{"formula": "copper(I) iodide", "case": "2D sheet, two layers, parallel, I over Cu", "xc": "HSE03", "calculated minimum vertical band gap [eV]": 2.889}